Computed values

amorphous InGaZnO4 of low density (4.75 g/cm³), O atom (bonded to 2 Ga and 1 Zn; 3.91 Å from the defect) at interstitial H (charge -1; as H on metal; nearest metals Ga at 1.6 Å, In at 2.6 Å, Zn at 2.7 Å, In at 3.4 Å and Ga at 3.6 Å) by DFT-r2SCAN (remark: such values missed their lab check; a learned potential made the glass; usually not the lowest form at this charge) → ¹⁷O quadrupolar coupling constant C_Q -4.97 MHz, ηQ 0.89